Simulation summary

- Ca2IrO5 [Pnma, No. 62], (210) surface plane: r2SCAN E_surf 0.78 J m⁻²
- GaMg2Pt2 [C2/c, No. 15], (11-1) surface plane: r2SCAN E_surf 1.22 J m⁻²
- Co6MnSi [Amm2, No. 38], (122) surface plane: r2SCAN E_surf 2.20 J m⁻²
- B2Ta3 [P4/mbm, No. 127], (100) surface plane: r2SCAN E_surf 3.55 J m⁻²
- Ag3CaGa2 [Cmmm, No. 65], (010) surface plane: r2SCAN E_surf 0.93 J m⁻²
- keithconnite (Pd20Te7), (2-1-13) surface plane: r2SCAN+rVV10 E_surf 1.22 J m⁻²
- BCo2Fe [Pnma, No. 62], (110) surface plane: r2SCAN E_surf 2.51 J m⁻²
- Ga3Na3O12Te2 garnet, (110) surface plane: r2SCAN E_surf 1.48 J m⁻²
- Ag6Zn7 [R-3m], (01-18) surface: r2SCAN E_surf 1.09 J m⁻²
- KVO2(SO4)·H2O [P21/c, No. 14], (011) surface plane: r2SCAN E_surf 0.32 J m⁻²
- SbScSe3 [P21/m, No. 11], (001) surface plane: r2SCAN+D4 E_surf 0.11 J m⁻²
- K3O8P2Tb [P21/m, No. 11], (10-2) surface plane: r2SCAN E_surf 0.53 J m⁻²